Calculated properties

ReSTe, 2D sheet by PET-OMat-S (machine-learned potential) → energy of formation -0.05 eV per atom
Ti₄GeC₃ [P4̄3m] by vdW-DF-cx (remark: doubtful: it includes the strain energy of another functional's geometry) → energy of formation 0.02 eV per atom